With DFT-r2SCAN, we obtain for Ni2PdSn [Fm-3m] a mean atoms-in-molecules (AIM) charge on Ni of -0.06 e, a mean atoms-in-molecules (AIM) charge on Pd of -0.42 e and a mean atoms-in-molecules (AIM) charge on Sn of 0.55 e.
Calculations on tetragonal Cu2RhMn [P4/mmm] with DFT-r2SCAN yield a Drude plasma frequency of 4.67 eV, a root mean square (RMS) electron velocity on the Fermi surface of 5.22 ×10⁵ m/s, a λ × ρ_0 of 12.5 ×10⁻¹⁶ Ω m², an ω_p,min of 3.86 eV, a max. plasma freq. of 5.03 eV and a ρλ product along the best axis of 10.8 ×10⁻¹⁶ Ω m².
Calculations on hexagonal In3Rh2Ti3 [P-62m] with DFT-r2SCAN yield a real dielectric function ε_1(633 nm) of 0.45 and an ε″(633 nm) of 20.
With DFT-r2SCAN, we obtain for orthorhombic PdCuKO2 [Imma] an electron effective mass along the a axis of 1.1 m0, an electron effective mass along b of 1.9 m0 and an electron effective mass along c of 42 m0.
Calculations on monoclinic Bi2CeRb3S6 [C2/m] with r2SCAN+rVV10 yield a ΔE to next VB (same spin) of 1.64 eV and an energy offset to the valence-band maximum of the other spin channel of 1.66 eV.
Calculations on monoclinic FeCaGe2O6 [P21/c] with r2SCAN+U yield a formation enthalpy of -2.19 eV/atom.
With r2SCAN shifted to the HSE06 gap, we obtain for LaNbO3(TeO3) [P-1] a refractive index approximately perpendicular to (001) at a wavelength of 589 nm of 2.11, a real part of the refractive index at 589 nm with the electric field 11° off the a axis of 2.13 and a 589 nm refractive index along an indicatrix axis inclined at 12° to b of 2.18.
With DFT-r2SCAN, we obtain for rhombohedral Al7Au3Dy [R-3c] a shortest Au–Al bond length of 2.57 angstrom and a shortest Dy–Au bond length of 3.23 angstrom.
Calculations on tetragonal FeRh2Si [P4/mmm] with DFT-r2SCAN yield a mean atoms-in-molecules (AIM) charge on Rh of -0.84 e, a mean atoms-in-molecules (AIM) charge on Fe of 0.60 e and a mean atoms-in-molecules (AIM) charge on Si of 1.09 e.
With DFT-r2SCAN, we obtain for VFeCo4Ga2 [R-3m] a per-atom electron population of the occupied Ga(4s) states of 1.2, a centroid of the occupied Ga 4s PDOS (E_F = 0) of -8.05 eV, a per-atom electron population of the occupied Ga(4p) states of 2.8 and a centroid of the occupied Ga 4p PDOS (E_F = 0) of -4.10 eV.
With r2SCAN+rVV10, we obtain for C4H4CuN3O3 [Pnma] a pressure derivative of the band gap of -132 meV/GPa, a calculated derivative of the band gap with respect to ln V of 2.12 eV, a calculated change in the smallest direct energy gap per unit volumetric strain of 2.21 eV and a hydrostatic bulk modulus of 16.1 GPa.
Calculations on Zr4Ti2C3Sb3 [C2/c] with DFT-r2SCAN yield a shortest Ti–C bond length of 2.19 angstrom, a shortest Zr–C bond length of 2.31 angstrom and a shortest Ti–Sb bond length of 2.97 angstrom.
With DFT-r2SCAN, we obtain for tetragonal AuRhMg2 [P4/mmm] a colour parameter L* of 85, a colour parameter a* of 1, a yellowness (b*) of 14 and a CIELAB chroma of 14.
Calculations on orthorhombic CoLu3 [Pnma] with DFT-r2SCAN yield a hydrostatic bulk modulus of 56.9 GPa.
With DFT-r2SCAN, we obtain for Na2Zn(PO4)(OH) [P21/c] an elastic stiffness constant C11 of 94.6 GPa, an elastic stiffness constant C12 of 40.2 GPa, an elastic stiffness constant C13 of 43.4 GPa, an elastic stiffness constant C22 of 82.9 GPa, an elastic stiffness constant C23 of 39.5 GPa and an elastic stiffness constant C33 of 85.7 GPa.
With DFT-r2SCAN, we obtain for rhombohedral RhTbSr3O6 [R-3c] a m_n* parallel to the (001) plane of 5.8 m0 and an electron effective mass along c of 3.6 m0.
With DFT-r2SCAN, we obtain for rhombohedral In2SrAs2O7 [R32] a per-atom electron population of the occupied In(5s) states of 0.6, an In 5s-band center vs. VBM (occupied states) of -5.26 eV, a per-atom electron population of the occupied In(5p) states of 0.8, an In 5p-band center vs. VBM (occupied states) of -3.14 eV, a per-atom electron population of the occupied As(4s) states of 1.3 and an As 4s-band center vs. VBM (occupied states) of -6.75 eV.
Calculations on TaV2Se2S4 [P3m1] with r2SCAN+rVV10 yield a cell volume per atom of 19.8 Å³ per atom.
Calculations on TiMoZn4 [F-43m] with DFT-r2SCAN yield an unscreened intraband plasma energy of 2.64 eV, a lowest bulk plasmon energy of 15.91 eV, an opaque-surface solar absorptance α_sol of 43 %, a fraction of daylight transmitted by a 10-nm-thick film of 18 % and a mean imaginary part of the interband dielectric function from 800 to 2500 nm of 38.
With DFT-r2SCAN, we obtain for SrPt3Al2 [P6/mmm] a colour parameter L* of 85, a colour parameter a* of -1, a yellowness (b*) of 1 and a CIELAB chroma of 2.
With DFT-r2SCAN, we obtain for tetragonal Al6TaTi [P4/mmm] a magnitude of C_Q(Ta) of 1620 MHz and a frequency of the uppermost Ta NQR line of 347 MHz.
With DFT-r2SCAN, we obtain for YNiRhGe2 [I-4m2] a shortest Ni–Ge bond length of 2.41 angstrom, a shortest Rh–Ge bond length of 2.41 angstrom and a shortest Y–Ge bond length of 3.12 angstrom.
With DFT-r2SCAN, we obtain for rhombohedral AgAsS2 [R-3] a pressure derivative of the band gap of -121 meV/GPa, a calculated derivative of the band gap with respect to ln V of 3.36 eV, a calculated change in the smallest direct energy gap per unit volumetric strain of 1.91 eV and a hydrostatic bulk modulus of 27.7 GPa.
With r2SCAN+rVV10, we obtain for tetragonal PtBa5Se4 [I4/mmm] a ΔE(VB1–VB2) of 0.00 eV.
Calculations on monoclinic C5H4MnN2O5 [P21] with r2SCAN+rVV10 yield a ΔE to next VB (same spin) of 0.22 eV.
Calculations on orthorhombic Ga4AuPdY2 [Amm2] with DFT-r2SCAN yield a cell volume per atom of 18.6 Å³ per atom.
With DFT-r2SCAN, we obtain for orthorhombic Ga6Au5Ca3 [Pmmn] a cell volume per atom of 19.5 Å³ per atom.
Calculations on monoclinic Sn2BiAgSe4 [P2/m] with r2SCAN+rVV10 yield a negative of the ratio of the real to the imaginary part of the permittivity at 633 nm of 0.01, an opaque-surface solar absorptance α_sol of 42 %, a fraction of daylight transmitted by a 10-nm-thick film of 18 %, a spectral extent of optical hyperbolicity of 0.00 eV and a mean imaginary part of the interband dielectric function from 800 to 2500 nm of 28.
With DFT-r2SCAN, we obtain for Ca3Au4Zn2 [C2/m] a mean atoms-in-molecules (AIM) charge on Ca of 1.44 e, a mean atoms-in-molecules (AIM) charge on Au of -1.13 e and a mean atoms-in-molecules (AIM) charge on Zn of 0.11 e.
With r2SCAN+rVV10, we obtain for monoclinic Cu3Se2O6Cl2 [C2/m] an elastic stiffness constant C46 of -3.9 GPa.
Calculations on SmRu2CP [Cmcm] with DFT-r2SCAN yield a centroid of the occupied P 3p PDOS (E_F = 0) of -5.01 eV.
Calculations on rhombohedral ZrNp3Na3S8 [R-3m] with DFT-r2SCAN yield a m_e* of 0.45 m0.